First-principles data

1. Fe in place of Ga with additional H near the interface of amorphous SiO$_2$ atop amorphous InGaZnO$_4$ in model 2, at a depth of 4.1 Å in amorphous InGaZnO$_4$ from interface 1: TASK (remark: one site in one model; the glass itself may hold the carrier; an unsure charge correction; the same calculation in HSE06 missed its lab check) E$_t$ − E$_v$ (+2/+1), a-InGaZnO$_4$ 0.15 eV
2. O vacancy with 2 added H atoms near the amorphous Al$_2$O$_3$/amorphous InGaZnO$_4$ interface, at a depth of 5.1 Å in amorphous Al$_2$O$_3$ from interface 2: HISS (remark: one site in one model; the passivant doesn't stay bonded at the defect; includes a wider rearrangement of the stack; an unsure charge correction; the same calculation in HSE06 missed its lab check) E$_t$ − E$_v$ (+4/+2), a-InGaZnO$_4$ 3.36 eV